DFT results

tetragonal Fe3Co4Zn in I41/amd
functional: r2SCAN
net magnetic moment: 1.83 μB per atom

tetragonal TaNb2O3 in P4/mmm
functional: PBEsol
net magnetic moment: 0.00 μB per atom

monoclinic Bi3O4I in P2/c
functional: r²SCAN+rVV10
net magnetic moment: 0.00 μB per atom

Pd3Se8 in P1
functional: r2SCAN
net magnetic moment: 0.00 μB per atom

Ag3SbO4 in P4122
functional: r2SCAN
net magnetic moment: 0.00 μB per atom

tetragonal Zn2GaPN4 in I-4
functional: r2SCAN
net magnetic moment: 0.00 μB per atom

trigonal TaV13S26 in P-3
functional: r2SCAN
remark: the magnetic order is undecided
net magnetic moment: 0.43 μB per atom

trigonal B7AsO12 in P31
functional: r2SCAN
net magnetic moment: 0.00 μB per atom

CrV2O4 in I41/amd
functional: r2SCAN
net magnetic moment: 1.14 μB per atom

InGaTa4Te4 in P2/m
functional: r2SCAN
net magnetic moment: 0.00 μB per atom

TaPt3 in P21/m
functional: r2SCAN
net magnetic moment: 0.00 μB per atom

CaO2 in P42/mnm
functional: r2SCAN
net magnetic moment: 0.00 μB per atom

tetragonal PdSi in I4/mmm
functional: r2SCAN
net magnetic moment: 0.00 μB per atom

orthorhombic AgNb2Se4 in Pnnm
functional: r2SCAN
net magnetic moment: 0.00 μB per atom

triclinic Ba7Ca8Ni(O2)16 in P1
functional: r2SCAN
net magnetic moment: 0.00 μB per atom

cubic La4SiTe3 in Pm-3m
functional: r²SCAN+rVV10
net magnetic moment: 0.00 μB per atom

orthorhombic SrSi4O9 in Ama2
functional: r2SCAN
net magnetic moment: 0.00 μB per atom

tetragonal Ta5SeS in P4/nmm
functional: r²SCAN+D4
net magnetic moment: 0.00 μB per atom

Tm6Ta5C11 in C2/m
functional: r2SCAN
remark: 4f moments left out
net magnetic moment: 0.00 μB per atom

tetragonal TaW4 in I4/m
functional: r2SCAN
net magnetic moment: 0.00 μB per atom

triclinic (As2H4)(H2S)6(As4S4)4 in P1
functional: r²SCAN+rVV10
net magnetic moment: 0.00 μB per atom

trigonal NaCaAlTeO6 in P312
functional: r²SCAN+rVV10
net magnetic moment: 0.00 μB per atom

triclinic Bi4AuMo2ReO16 in P1
functional: r2SCAN
net magnetic moment: 0.00 μB per atom

monoclinic Rb2LiSc5Ta2W6O32 in P2
functional: HSE06
net magnetic moment: 0.00 μB per atom

monoclinic YScMg14 in Cm
functional: r2SCAN
net magnetic moment: 0.00 μB per atom

cubic HoPt3 in Pm-3m
functional: r2SCAN
remark: 4f moments left out
net magnetic moment: 0.00 μB per atom

hexagonal Zr2Nb3N6 in P63/mcm
functional: r2SCAN
net magnetic moment: 0.00 μB per atom

BaFe8CoSi4 in I4/mcm
functional: r2SCAN
remark: the magnetic order is undecided
net magnetic moment: 1.62 μB per atom

tetragonal Ba4Sm2Cu5TaO14 in P4/mbm
functional: r2SCAN
remark: 4f moments left out
net magnetic moment: 0.00 μB per atom

tetragonal TmAgS2 in P-421m
functional: r2SCAN
remark: 4f moments left out
net magnetic moment: 0.00 μB per atom

triclinic TlNiAlBr6 in P-1
functional: r2SCAN
remark: the magnetic order is undecided
net magnetic moment: 0.22 μB per atom

NbNF in Imma
functional: r2SCAN
net magnetic moment: 0.00 μB per atom